Simulation summary

Crystal  System  Method  Remark  Result
gas-phase ion-pair dissociation e⁻ + BrF5 → BrF4⁺ + F⁻ + e⁻  -  CCSD(T)//ωB97X-D3(BJ)  not checked against measurements  0 K thermochemical threshold energy 9.84 eV
Mo(110)-(2×1)-O surface (0.5 ML, threefold hollow sites)  reaction WF6 → WF5* + F* (dissociative adsorption), 1.12 nm² cell  r2SCAN+rVV10  a structure isn't fully relaxed  d(W–F) at the TS (bond cleaved) 2.74 Å; lower bound on the imaginary frequency of the transition state 22 cm⁻¹
gaseous GaMe3(NH3)  name: amminetrimethylgallium  ωB97M-V//ωB97X-D3(BJ)  the ion is at best metastable  root-mean-square radius of the orbital occupied by the excess electron in the dissociated anion 2.4 Å
gaseous La(NH2)  name: amidolanthanum  ωB97X-D3(BJ)  -  harmonic frequency ω_1 (of 6 modes, lowest first) 287 cm⁻¹; harmonic frequency ω_2 (of 6 modes, lowest first) 456 cm⁻¹; harmonic frequency ω_3 (of 6 modes, lowest first) 548 cm⁻¹; harmonic frequency ω_4 (of 6 modes, lowest first) 1522 cm⁻¹; harmonic frequency ω_5 (of 6 modes, lowest first) 3532 cm⁻¹; harmonic frequency ω_6 (of 6 modes, lowest first) 3625 cm⁻¹
near-interfacial As DB backed by one Al and two Ga in the Al2O3/GaAs(001) heterostructure (As-terminated substrate)  1.0 Å into the GaAs from interface 2, the lower As-terminated (001) face of GaAs against Al2O3, total charge 0, reaction: As• + H2 → As-H + H  RPBE + transition-state theory with a kT/h prefactor  one path at one site in one model; the released atom ends up bonded, not free; not checked against measurements  log10 of the forward rate constant (s⁻¹) from the ZPE-corrected barrier at 125 °C 8.8; log10 of the forward rate constant (s⁻¹) from the ZPE-corrected barrier at 400 °C 10.7
unsupported 8-cation-layer Hf0.5Zr0.5O2 (112) slab cleaved from the tetragonal P42/nmc phase  indexed on a 3.6 × 3.6 × 5.2 Å cell, Hf and Zr in alternate planes, with 2 × (O replaced by 2 F) on each face per 37 Å² cell  LDA on r2SCAN+rVV10 geometries  not checked against measurements  surface energy γ (mean of both faces, relative to the crystal and free HF and H2O at 0 K) -0.5 J/m2; energy with respect to the bulk monoclinic (P21/c) phase and isolated HF and H2O molecules at 0 K -52.5 meV per cation; ΔE_bulk of the parent phase relative to the m-phase (P21/c) 84.7 meV per cation; absolute electrostatic potential energy difference between the vacuum regions on either side of the slab 0.01 eV
the gas-phase reaction AlH3(NEtMe2) + NH3 → AlH2(NH2)(NEtMe2) + H2  -  PBE0-D3(BJ)  not checked against measurements  molar enthalpy of reaction, Δ_rH_m, at 298 K -59.5 kJ/mol; entropy of reaction at 298 K and 1 bar -36 J/(mol K)
amorphous In-Ga-Zn oxide (In:Ga:Zn = 5:1:6)  Zn atom (bonded to 5 O; 3.96 Å from the defect) at an O vacancy holding one H (charge -1; as H on metal; the missing O was bonded to 2 In and 2 Zn; nearest metals Zn at 2.0 Å, Zn at 2.1 Å, In at 2.1 Å, In at 2.3 Å and In at 3.7 Å)  LAK on r2SCAN geometries  such values missed their lab check; a learned potential made the glass; metals trap two of the electrons, and in HSE06 such forms are almost never as stable as charge +1; includes a lasting rearrangement of the glass; the sign means little, as η is near 1  electric quadrupole interaction constant C_Q(⁶⁷Zn) -26.1 MHz
cubic AlAs  Rh_Al defect  DFT-HSE06  less sure for a partly filled d or f shell; a charge may not be stable  double acceptor level (1-/2-) above E_v 2.02 eV; double acceptor level (1-/2-) below E_c 0.07 eV
Ru(10-11) surface reaction cyclo[CH(O)CH2CH2CHCHCH]* → 1,3-cyclohexadiene* + O*  chd: 1,3-cyclohexadiene  harmonic transition-state theory on rev-vdW-DF2  this method missed its lab check on barriers  log10(k_1/s⁻¹), forward step, T = 200 °C 9.0; log10(k_1/s⁻¹), forward step, T = 300 °C 9.8; log10(k_1/s⁻¹), forward step, T = 400 °C 10.5; base-10 logarithm of the per-site reverse rate constant in s⁻¹ at 300 °C and unit coverages 0.3
low quartz (SiO2)  C_O–C_O, charge +1, spin 1/2, about C1 symmetry, nucleus: C with 1 C at 1.30 Å and 2 Si at 1.87 Å, part of the defect and with the most spin  DD-PBE0 on HSE06 geometries  this charge is never the stable one  isotropic ¹³C hyperfine coupling constant 7.33 MHz; anisotropic ¹³C HFC A_aniso (A∥ = A_iso + 2A_aniso) 35.7 MHz; spin-up minus spin-down electron count in the atom's Voronoi cell 0.357 electrons
splitting of Ir(C2H5)(CO)3* into Ir(CO)3* + C2H5* on the mixed aluminum/iridium-terminated IrAl(110) surface  -  harmonic transition-state theory on RPBE//rev-vdW-DF2  -  log10(k_1/s⁻¹), forward step, T = 200 °C -0.8; log10(k_1/s⁻¹), forward step, T = 300 °C 1.5; log10(k_1/s⁻¹), forward step, T = 400 °C 3.1; base-10 logarithm of the per-site reverse rate constant in s⁻¹ at 300 °C and unit coverages -0.9